HSE06 run on α-copper(I) gallium oxide, zirconium atom occupying a copper lattice site (Zr_Cu), 25% Zr substitution finished: net spin moment of the cell = 1.074 μB
LDA run on rhombohedral Li3SSe3Ta in R3m, arsenic atom occupying a selenium lattice site (As_Se), 1 of 12 replaced finished: net spin moment of the cell = 0.998 μB, largest spin moment on one atom = 0.272 μB
PET-OMat-S (machine-learned potential) run on Ga6N2As3Sb in Pmm2 finished: bulk modulus = 72 GPa
r2SCAN run on orthorhombic Pt3Ru5 in Cmm2, neutral ruthenium-site vacancy (V_Ru) (next to 5 Pt and 7 Ru), Ru-rich limit, 32-atom supercell finished: defect formation energy = 1.03 eV
r2SCAN run on PaCl4, (001) film, about 8 Å thick finished: largest spin moment on one atom = 1.001 μB
PET-OMAD-S (machine-learned potential) run on orthorhombic AgCa2 in Pnma, (110) slab, d_slab = 3.5 Å finished: surface energy = 0.57 J/m²
PET-OMat-S (machine-learned potential) run on rhombohedral ordered HfAs0.5P0.5 in R3m, zirconium atom occupying a hafnium lattice site (Zr_Hf) (site 2 of 2), 1 of 26 replaced finished: substitution energy = -0.28 eV
r2SCAN run on monoclinic BRbS3 in P2_1/c, (001) slab, d_slab = 8.4 Å finished: calculated band gap = 2.57 eV
r2SCAN run on rhombohedral Al6As3In2Sb5 in R3m, neutral antimony-site vacancy (V_Sb) (site 4 of 5), supercell size: 48 atoms finished: calculated gap between filled and empty levels = 0.000 eV
r2SCAN run on rhombohedral CN3Ti2Zr2 in R3m finished: density of states within about 0.2 eV of the Fermi level = 0.330 states/eV per atom
r2SCAN run on monoclinic Ge4SeSn2Te5 in Pm finished: lattice constant a = 4.533 Å, lattice constant b = 4.209 Å, lattice constant c = 18.69 Å
r2SCAN run on rhombohedral rubidium chloride in R3m, selenium atom occupying a chlorine lattice site (Se_Cl) (site 2 of 2), 1 of 14 replaced (remark: doubtful: two programs disagree under PBEsol) finished: largest spin moment on one atom = 0.819 μB